Simulation summary

We ran r²SCAN on the (211) facet of cubic Zr6Cu16Al7 in Fm-3m, no. 225 and found that its surface energy γ is 2.10 J/m².
When the (001) facet of orthorhombic MnCo2Ga8 in Cmmm, no. 65 is calculated with r²SCAN, the surface energy γ is 1.16 J/m².